## amorphous SiO2 film surface with an areal OH density of 4.1/nm², AlCl3 adsorbed, 1.45 nm² cell, gas at 10 Pa
transition-state theory on optB88-vdW//r2SCAN+rVV10 results
remark: not checked against measurements; one patch of a glass that a learned potential made; the reference surface relaxed to a lower form; the slab has a lower form
log₁₀ of the equilibrium fractional surface coverage of the undissociated molecule at 250 °C, reactions excluded: 0.0